Computed values

PBE0 gives a (11-20) slab of rhombohedral C1 Sc2 Se1 (R3m, #160) (5.7 Å thick layer) an ionization potential (IP) of 4.3 eV.

PBE+D3(BJ) predicts that a (100) slab of tetragonal Ge1 O4 Sn1 (P-42_1m, #113) (9.2 Å thick layer) has an ionization potential (IP) of 7.7 eV.